Calculated properties

Compound	Symmetry	System	Functional	Remark	Result
HfTiCu (110) surface	P4/nmm, no. 129	8.6 Å film	HISS	-	average DOS within approximately ±0.2 eV of the Fermi level 0.661 states/eV per atom
HfRhCuAl	F-43m	(110) surface, 4.4 Å film	r2SCAN	-	average DOS within approximately ±0.2 eV of the Fermi level 0.959 states/eV per atom
SrMgAg5	-	(100) film, about 7 Å thick, with Cu for the outermost Ag	HSE06	-	calculated bandgap energy 0.00 eV
Tl5F3Br2	C2/m, no. 12	sulfur dopant on a bromine site (S_Br), 16.7% S	PBEsol	doubtful: the moment doesn't fit the electron count, so bands are partly filled on this k-mesh	total spin moment per cell 0.833 Bohr magnetons; largest on-site spin moment 0.309 Bohr magnetons
CuIrS2	P21/m	(010) surface, 12.5 Å film	r2SCAN	doubtful: it includes the strain energy of another functional's geometry	surface formation energy 1.03 J m-2
Y3Ga2Sn2	C2/m, no. 12	-	PBEsol	-	bulk elastic modulus 73 GPa
Fr2TaOCl5 (100) surface	I4mm, no. 107	7.1 Å film	r2SCAN	-	surface formation energy 0.10 J m-2
MgYSc4 (110) surface	P4/mmm, no. 123	9.4 Å film	MS1	doubtful: it includes the strain energy of another functional's geometry	surface formation energy 1.07 J m-2
YScInN3 (100) surface	P4/nmm, no. 129	8.3 Å film	r2SCAN	-	surface formation energy 2.27 J m-2
cabriite (Pd2CuSn)	-	neutral hydrogen in an interstitial position (H_i), 32-atom cell	HSE06	-	average DOS within approximately ±0.4 eV of the Fermi level 0.359 states/eV per atom
Y2Pd4GaGe3	C222	As substituting for Ge (4-fold site), 1 in 9	r2SCAN	-	lattice parameter along the a axis 5.969 angstrom; cell parameter along the b axis 5.955 angstrom; cell parameter along the c axis 10.28 angstrom; average of the 4 shortest interatomic distances from the doping site 2.513 angstrom; relative change in volume per atom 0.229 %
SiAs2	-	neutral As vacancy (site 3 of 4) in a sheet, 48-atom cell, As-rich	r2SCAN+rVV10	doubtful: it includes the strain energy of another functional's geometry	energy of formation 2.16 eV
Ge3SeTe2 (11-20) surface	P3m1, no. 156	10.2 Å film	HSE06	-	valence band maximum below the vacuum level 5.10 eV
Ta3W (0001) surface	R-3m, no. 166	5.6 Å film	r2SCAN	-	WF 3.75 eV
keithconnite (Pd20Te7)	-	gallium dopant on a palladium site (Ga_Pd) (site 1 of 4), 1 in 20	PBEsol	-	substitutional energy -0.25 eV
tungsten diphosphide	C2/m, no. 12	bismuth dopant on a tungsten site (Bi_W), 1 in 12	MACE-MPA-0 (machine-learned potential)	-	substitutional energy 4.70 eV
SrLaNiO4	I4mm, no. 107	tin dopant on a nickel site (Sn_Ni), 1 in 5	PBEsol	-	average DOS within approximately ±0.4 eV of the Fermi level 0.187 states/eV per atom; spin polarisation near the Fermi level 13.18 %; total spin moment per cell 0.985 Bohr magnetons; largest on-site spin moment 0.188 Bohr magnetons
AlSnS2	I4/mcm, no. 140	-	PET-OMat-S (machine-learned potential)	-	lowest zone-centre optic mode frequency (negative when imaginary) 48.68 cm⁻¹
Ti2TlC	P6_3/mmc, no. 194	silicon dopant on a carbon site (Si_C), 1 in 8	rSCAN	-	average DOS within approximately ±0.4 eV of the Fermi level 0.403 states/eV per atom
Mn3Ga4	R-3m, no. 166	neutral missing gallium atom (v_Ga) (11-fold site), 28-atom cell	HISS	-	average DOS within approximately ±0.4 eV of the Fermi level 0.271 states/eV per atom; spin polarisation near the Fermi level -13.55 %; total spin moment per cell 44.22 Bohr magnetons; largest on-site spin moment 4.018 Bohr magnetons
Ag2TlInS4	I-4, no. 82	-	BEEF-vdW	-	E_form -0.32 eV/atom
Hf2Co2Zn	Immm, no. 71	-	r2SCAN	-	calculated bandgap energy 0.00 eV
YGaSe2	R-3m, no. 166	neutral selenium on the gallium site (Se_Ga), 28-atom cell, from the pure elements	LDA	doubtful: it includes the strain energy of another functional's geometry	energy of formation 2.61 eV
SrPtAuSn2 (100) surface	P4/nmm, no. 129	4.7 Å film	r2SCAN	-	surface formation energy 0.71 J m-2